First-principles data

## a shorted capacitor of polar (Pca21) Hf0.5Zr0.5O2 (111) between Ru(0001) electrodes, 6 cation planes thick, ordered alloy, hcp Ru strained to fit the film, abrupt single-domain model, polarization counted from cubic fluorite, with Mo in place of the metal of the electrode's first plane at its top interface, polarized toward the top interface, at the interface that the polarization points away from
r2SCAN+rVV10 results
remark: not checked against measurements
areal density of Hf(film)–Ru(electrode) contacts: 15.5 per nm²
minimum Hf(film)–Ru(electrode) interatomic distance d_min: 2.98 Å
average Hf–Ru contact length (Hf in the film, Ru in the electrode): 3.41 Å